DFT results

According to rVV10, monoclinic iodine bromide [P2₁/c, No. 14] (at 1 GPa) (remark: without LO-TO splitting) has a highest zone-center phonon frequency of 200 cm-1. At the DFT-r2SCAN level, monoclinic Ga₂B₂N₃As [Cm, No. 8] shows a formation energy of -0.3 eV/atom. According to PET-MAD-S 1.6 (machine-learned potential), rhombohedral Sr₂AgO₂I [R3̄m, No. 166] has a volume of 25 Å³/atom. According to DFT-HSE06, Zr2CO [R-3m] has a lowest optical phonon at the zone centre (negative if imaginary) of 185.4 cm⁻¹. At the HSE06+D3(BJ) level, rhombohedral Te₂Se [R3m, No. 160] (-3% biaxial strain in the (0001) plane, other dimensions held) shows a calculated band gap of 0.7 eV. According to DFT-PBEsol, tetragonal Sr₂CaAl [P4mm, No. 99] (remark: without LO-TO splitting) has a highest zone-center phonon frequency of 200 cm-1. At the DFT-HSE06 level, BaP2 [I41/amd] shows a formation energy of -0.8 eV/atom. At the DFT-HSE06 level, Sn2PbSi5 [P-42m] shows a lowest optical phonon at the zone centre (negative if imaginary) of 61.24 cm⁻¹. According to DFT-r2SCAN, orthorhombic Pb₄SnS₃Se₂ [Imm2, No. 44] (-3% biaxial strain in the (100) plane, other dimensions held) has a lowest optical phonon at the zone centre (negative if imaginary) of -96.65 cm⁻¹. At the DFT-HSE06 level, monoclinic MgGeP₂O₈ [C2/m, No. 12] shows a volume of 11 Å³/atom. At the MACE-MPA-0 (machine-learned potential) level, rhombohedral ordered AlAs₀.₅Sb₀.₅ [R3m, No. 160] shows an elastic constant C44 of 24.63 GPa, a Poisson's ratio (Hill average) of 0.301, a Vickers hardness (empirical estimate) of 4.190 GPa, a longitudinal speed of sound in a polycrystal of 4.970 km/s, a transverse speed of sound in a polycrystal of 2.651 km/s and an elastic Debye temperature of 296.3 K. At the optB88-vdW level, rock-salt BaO [Fm-3m] (-2.4% biaxial strain in the (001) plane) shows a volume of 21 Å³/atom.